We ran DFT-r2SCAN on triclinic In2O(AsO4) (space group No. 2) and found that its mean Bader effective charge Q_B of In is 1.73 e, its mean Bader effective charge Q_B of As is 2.83 e and its mean Bader effective charge Q_B of O is -1.26 e.
When tetragonal Sc2Mg2Fe (space group No. 139) is calculated with DFT-r2SCAN, the mean Bader effective charge Q_B of Sc is 1.22 e, the mean Bader effective charge Q_B of Mg is -0.22 e and the mean Bader effective charge Q_B of Fe is -2.00 e.
When orthorhombic Sr2Pd2Sb3 (space group No. 63) is calculated with r²SCAN+rVV10, the mean Bader effective charge Q_B of Sr is 1.37 e, the mean Bader effective charge Q_B of Pd is -0.53 e and the mean Bader effective charge Q_B of Sb is -0.56 e.
When tetragonal TiV2Mn3 (space group No. 123) is calculated with DFT-r2SCAN, the mean Bader effective charge Q_B of Ti is 1.10 e, the mean Bader effective charge Q_B of V is 0.61 e and the mean Bader effective charge Q_B of Mn is -0.77 e.
We ran r²SCAN+U on rhombohedral KCr(CO3)2 (space group No. 148) and found that its mean Bader effective charge Q_B of K is 0.89 e, its mean Bader effective charge Q_B of Cr is 1.98 e, its mean Bader effective charge Q_B of C is 2.38 e and its mean Bader effective charge Q_B of O is -1.27 e.
When trigonal Pa2PI2 (space group No. 164) is calculated with r²SCAN+rVV10, the mean Bader effective charge Q_B of Pa is 1.60 e, the mean Bader effective charge Q_B of P is -1.99 e and the mean Bader effective charge Q_B of I is -0.61 e.
We ran DFT-r2SCAN on hexagonal Sc4SnC2As (space group No. 187) and found that its mean Bader effective charge Q_B of Sc is 1.68 e, its mean Bader effective charge Q_B of Sn is -1.04 e, its mean Bader effective charge Q_B of C is -2.21 e and its mean Bader effective charge Q_B of As is -1.26 e.
We ran DFT-r2SCAN on ZrPtZn (space group Pnma) and found that its mean Bader effective charge Q_B of Zr is 1.72 e, its mean Bader effective charge Q_B of Pt is -1.84 e and its mean Bader effective charge Q_B of Zn is 0.12 e.
When monoclinic RhAu2Zn8 (space group No. 12) is calculated with DFT-r2SCAN, the mean Bader effective charge Q_B of Rh is -0.83 e, the mean Bader effective charge Q_B of Au is -0.90 e and the mean Bader effective charge Q_B of Zn is 0.33 e.
When tetragonal Mg2Co5InB2 (space group No. 127) is calculated with DFT-r2SCAN, the mean Bader effective charge Q_B of Mg is 1.62 e, the mean Bader effective charge Q_B of Co is -0.45 e, the mean Bader effective charge Q_B of In is 0.00 e and the mean Bader effective charge Q_B of B is -0.50 e.
When monoclinic FrP2IO8 (space group No. 12) is calculated with DFT-r2SCAN, the mean Bader effective charge Q_B of Fr is 0.94 e, the mean Bader effective charge Q_B of P is 3.84 e, the mean Bader effective charge Q_B of I is 2.83 e and the mean Bader effective charge Q_B of O is -1.43 e.
We ran DFT-r2SCAN on hexagonal La3AgAl3Si2 (space group No. 189) and found that its mean Bader effective charge Q_B of La is 1.33 e, its mean Bader effective charge Q_B of Ag is -1.47 e, its mean Bader effective charge Q_B of Al is 0.31 e and its mean Bader effective charge Q_B of Si is -1.73 e.
When orthorhombic Ba2Sr3Ca9 (space group No. 71) is calculated with DFT-r2SCAN, the mean Bader effective charge Q_B of Ba is 0.69 e, the mean Bader effective charge Q_B of Sr is 0.57 e and the mean Bader effective charge Q_B of Ca is -0.34 e.
When cubic SmPd3S4 (space group No. 223) is calculated with DFT-r2SCAN, the mean Bader effective charge Q_B of Sm is 1.99 e, the mean Bader effective charge Q_B of Pd is 0.30 e and the mean Bader effective charge Q_B of S is -0.72 e.
When MnPtSbO6 (space group C2/c) is calculated with r²SCAN+U, the mean Bader effective charge Q_B of Mn is 1.90 e, the mean Bader effective charge Q_B of Pt is 1.66 e, the mean Bader effective charge Q_B of Sb is 3.03 e and the mean Bader effective charge Q_B of O is -1.10 e.
We ran DFT-r2SCAN on rhombohedral SrAu8Bi3 (space group No. 160) and found that its mean Bader effective charge Q_B of Sr is 1.46 e, its mean Bader effective charge Q_B of Au is -0.33 e and its mean Bader effective charge Q_B of Bi is 0.41 e.
We ran DFT-r2SCAN on monoclinic SrLaMgRuO6 (space group No. 7) and found that its mean Bader effective charge Q_B of Sr is 1.62 e, its mean Bader effective charge Q_B of La is 2.16 e, its mean Bader effective charge Q_B of Mg is 1.76 e, its mean Bader effective charge Q_B of Ru is 2.10 e and its mean Bader effective charge Q_B of O is -1.27 e.
We ran DFT-r2SCAN on orthorhombic Sc3Zn4Ga4 (space group No. 71) and found that its mean Bader effective charge Q_B of Sc is 1.46 e, its mean Bader effective charge Q_B of Zn is -0.35 e and its mean Bader effective charge Q_B of Ga is -0.75 e.
When monoclinic CsCr5S8 (space group No. 12) is calculated with DFT-r2SCAN, the mean Bader effective charge Q_B of Cs is 0.83 e, the mean Bader effective charge Q_B of Cr is 1.40 e and the mean Bader effective charge Q_B of S is -0.98 e.
When monoclinic YScC (space group No. 12) is calculated with r²SCAN+rVV10, the mean Bader effective charge Q_B of Y is 1.42 e, the mean Bader effective charge Q_B of Sc is 1.21 e and the mean Bader effective charge Q_B of C is -2.39 e.
We ran DFT-r2SCAN on tetragonal RbCaFe4As4 (space group No. 123) and found that its mean Bader effective charge Q_B of Rb is 0.78 e, its mean Bader effective charge Q_B of Ca is 1.47 e, its mean Bader effective charge Q_B of Fe is 0.52 e and its mean Bader effective charge Q_B of As is -1.08 e.
When ScIrAl (space group Pnma) is calculated with DFT-r2SCAN, the mean Bader effective charge Q_B of Sc is 1.62 e, the mean Bader effective charge Q_B of Ir is -3.39 e and the mean Bader effective charge Q_B of Al is 1.77 e.
We ran DFT-r2SCAN on monoclinic Ba3Cu2Au4 (space group No. 12) and found that its mean Bader effective charge Q_B of Ba is 1.33 e, its mean Bader effective charge Q_B of Cu is -0.22 e and its mean Bader effective charge Q_B of Au is -0.89 e.
We ran r²SCAN+rVV10 on In3Sn2Bi2 (space group Immm) and found that its mean Bader effective charge Q_B of In is 0.16 e, its mean Bader effective charge Q_B of Sn is -0.06 e and its mean Bader effective charge Q_B of Bi is -0.18 e.